First-principles data

| compound | symmetry | system | functional | remark | result |
|---|---|---|---|---|---|
| silver nickel vanadium oxide (AgNiVO4) | Pnma, orthorhombic | - | r2SCAN+rVV10 | - | net magnetic moment μ 0.00 μ_B/atom |
| SiTe3O8 | Ia-3, cubic | - | a search for surface states (r2SCAN) | a learned potential puts a cut that couldn't be used 0.29 J/m² lower | calculated part of the energy gap E_g taken up by surface states 2.18 eV; calculated band gap narrowing due to occupied surface states 1.32 eV; calculated band gap narrowing due to unoccupied surface states 0.86 eV |
| intermetallic TaNb | Cmmm, orthorhombic | - | r²SCAN | - | compression modulus 189 GPa |
| cesium cadmium telluride (Cs2Cd6Te7) | P4_2nm, tetragonal | (100) surface plane | r2SCAN+rVV10 | - | surface energy γ 0.25 J/m2 |
| Li3Ag2AuGa4Al2O12 | C2/m, monoclinic | - | r²SCAN | - | ΔH_f -2.04 eV atom⁻¹ |
| Mg7Ga8SnSe12S8 | Pm, monoclinic | spin polarization neglected | HSE06+D3 | - | volume per atom 21.6 Å^3/atom |
| LiCa3GdPd11O16 | Cm, monoclinic | - | r2SCANh | - | mass per unit volume 7.52 g/cm³; energy relative to competing phases 8 meV atom⁻¹ |
| Co4GeP3 | Pm, monoclinic | - | HSE06 | - | calculated band gap 0.00 eV |
| CsNaAl2Te2S2 | P-1, triclinic | - | r2SCAN+rVV10 | - | net magnetic moment μ 0.00 μ_B/atom |
| BiGaO3 | R-3c | - | r²SCAN | - | mass per unit volume 9.36 g/cm³; energy relative to competing phases 105 meV atom⁻¹; E_coh 4.33 eV atom⁻¹ |
| Sb9Te | R-3m, rhombohedral | - | r2SCAN+rVV10 | - | mass per unit volume 6.55 g/cm³; energy relative to competing phases 18 meV atom⁻¹; E_coh 2.77 eV atom⁻¹; electronic DOS g(E_F) 0.19 per eV per atom |
| Ni24Ge7S6 | P1, triclinic | (001) surface plane | r2SCAN+rVV10 | - | surface energy γ 0.18 J/m2 |
| KThPt4 | R32 | - | r²SCAN | - | compression modulus 78 GPa |
| cadmium cobalt sulfide (CdCoS2) | Pna2_1, orthorhombic | - | r2SCAN+rVV10 | - | ΔH_f -0.61 eV atom⁻¹ |
| Cd3InSbTe3 | R3m, rhombohedral | - | HSE06 | - | calculated band gap 0.99 eV |
| SnGeO4 | Cmmm, orthorhombic | Ga on the Ge site | r2SCAN, against HSE06's band edges | - | depth of the deepest CTL from the closest band edge 0.89 eV; E_A − E_V of the dopant 0.89 eV |
| barium indium tin phosphide (Ba23In16SnP32) | P2, monoclinic | spin polarization neglected | HSEsol | - | mass per unit volume 4.84 g/cm³ |
| barium cerium cadmium oxide (Ba2CeCdO5) | Ima2, orthorhombic | - | r²SCAN | - | volume per atom 18.4 Å^3/atom |
| intermetallic Au7Hg | I4/mmm, tetragonal | - | r²SCAN | - | compression modulus 140 GPa |
| La11Se8S8 | P-4 | - | r²SCAN | - | ΔH_f -2.41 eV atom⁻¹ |
| BaIrGeO | P4/nmm, tetragonal | - | r2SCAN+rVV10 | - | compression modulus 119 GPa |
| NaSrScMoO6 | Pc | (001) surface | r²SCAN | may be polar | surface energy γ 1.17 J/m2 |
| barium calcium beryllium bromide (Ba7Ca16BeBr48) | P31m, trigonal | - | r²SCAN | - | net magnetic moment μ 0.00 μ_B/atom |
| ReAlSi | I4mm | - | r²SCAN | - | mass per unit volume 9.92 g/cm³; E_coh 5.78 eV atom⁻¹ |
| defect chalcopyrite ZnGa2Te4 | I-4, tetragonal | - | r2SCAN+rVV10 | - | volume per atom 30.1 Å^3/atom |
| lithium ruthenium oxide (Li5Ru4O12) | P2/m, monoclinic | - | r²SCAN | - | maximum on-site magnetic moment 1.44 μB; magnetisation μ_0M 0.00 T; E(lowest non-FM order) − E(FM) -94.5 meV per magnetic atom |
| Ag2MgSn3Se2S6 | R-3m | (01-12) surface | r²SCAN | - | surface energy γ 0.43 J/m2 |
| Mg4VO5 | I4/m | neutral V vacancy, V-rich | r2SCAN+U | - | E_form 1.06 eV |
| Ca3(AsO4)2 | C2/c, monoclinic | (10-1) surface plane | r²SCAN | - | surface energy γ 0.83 J/m2 |
| rhodium tin arsenide (Rh2SnAs) | P2_1/m, monoclinic | (10-1) surface plane | r2SCAN+rVV10 | - | vacuum work function 4.85 eV |
| Ba5O(O2)4 | C2/m, monoclinic | (10-1) surface plane | r²SCAN | - | surface energy γ 0.54 J/m2 |
| intermetallic PtCu2Be8Zn | P-4m2, tetragonal | - | r²SCAN | - | ΔH_f -0.27 eV atom⁻¹ |